Calculations on orthorhombic MgRhCuIn [Pmmm] with r²SCAN yield an energy width ΔE of the hyperbolic window of 0.00 eV and an avg. Im ε_inter for λ from 800 to 2500 nm of 21.

Calculations on hexagonal La₃WO₆Cl₃ [P6₃/m] with r2SCAN with spin–orbit coupling yield a VB spin splitting of 0.00 meV, a linear spin-splitting coefficient for holes of 0.00 eV Å, a conduction-band spin splitting of 0.00 meV and a spin-splitting coefficient α_CB of 0.00 eV Å.

With r²SCAN, we obtain for wolframite-type MgMoO4 [P2/c] an average volume of magnesium atoms by Bader partitioning of 4.8 Å³, an average volume of molybdenum atoms by Bader partitioning of 8.6 Å³ and an average volume of oxygen atoms by Bader partitioning of 13.0 Å³.

Calculations on orthorhombic ZrPd₅Pt₂ [Pbam] with r²SCAN yield a ΔE_f of -0.5 eV/atom.

With r²SCAN, we obtain for orthorhombic Ca₂Au₉Zn₃ [C222] a g(E_F) of 0.27 per eV per atom.

Calculations on orthorhombic CaLa₂Pt [Cmcm] with r²SCAN yield an unsigned quadrupole coupling constant (QCC) of La of 30.8 MHz and a highest-frequency La NQR line of 6.07 MHz.

With r2SCAN+rVV10, we obtain for rhombohedral Zn₂P₂Se₆ [R3̄] a CBM effective mass of 0.21 m₀.

With r2SCAN+rVV10, we obtain for TiV2Te6 [P-1] a net magnetization of 0.14 T and a spin polarization at the Fermi level of 46 %.